Calculated properties

We ran r2SCAN-D4//ωB97X-D3(BJ) on the gas-phase ion-pair formation e⁻ + GeEtCl → GeEt⁺ + Cl⁻ + e⁻ (remark: not checked against measurements) and found that its thermochemical threshold energy at 0 K is 7.52 eV.

When the gas-phase dissociative electron attachment e⁻ + SnEtCl → SnCl⁻ + C2H5 is calculated with CCSD(T)//ωB97X-D3(BJ) (remark: not checked against measurements), the thermochemical threshold energy at 0 K is 0.83 eV.